Ni8Zn3Hg3Ge2 (Amm2)
functional: LDA
remark: doubtful: it includes the strain energy of another functional's geometry
formation energy referenced to the I4/mmm phases of Ni₄Zn₃Ge and Ni₄Hg₃Ge: 58.51 meV/atom